## phosphorus oxynitride (P2_12_12_1, No. 19)
HSE06 hybrid DFT results
calculated lowest direct bandgap: 6.84 eV

## Ni5O8 (P-1, No. 2)
r²SCAN+U results
calculated lowest direct bandgap: 0.41 eV

## AgGaGe2P4 (I-42m, No. 121)
HSE06 hybrid DFT results
calculated lowest direct bandgap: 0.59 eV

## AlV3O6F2 (C2/m, No. 12)
r²SCAN+U results
calculated lowest direct bandgap: 1.17 eV